Calculated properties

In experiments on K (Im-3m), the mean surface energy is 0.12 J/m². The (001) surface of bcc K (7.8 Å thick film) was studied in WC (remark: doubtful: it includes the strain energy of another functional's geometry), where its E$_{surf}$ equals 0.12 J m-2.
Within PBE, a neutral sulfur antisite on the selenium site in a sheet of Ga$_{2}$SeS (calculated in a cell of 32 atoms) is found to have a valence band maximum below the vacuum level of 6.05 eV.